Simulation summary

Ge:Mn (Fd-3m, [Mn] = 6.8×10²⁰ cm⁻³, 1.56% of Ge sites), non-SOC calculation, ordered array of neutral impurities, host at its undoped r2SCAN lattice constants, conduction band edge defined at L
functional: TASK on r²SCAN geometries
remark: not checked against measurements; the band edge that is followed isn't the host's outermost in this method
calculated energy gap of the pure host crystal: 0.786 eV

magnesium-doped SiGe (F-43m) with a dopant concentration of 7.3×10²⁰ atoms/cm³ (3.12% of the silicon replaced), non-SOC calculation, ordered alloy host at its undoped r2SCAN lattice constants, periodic neutral impurity array
functional: r2SCAN
remark: not checked against measurements
calculated energy gap of the pure host crystal: 0.774 eV